Sb4S4BrI3 in Pm, neutral missing sulfur atom (site 3 of 4), 24-atom supercell, elemental reference states by PBE+D3(BJ) -> E_form 1.6 eV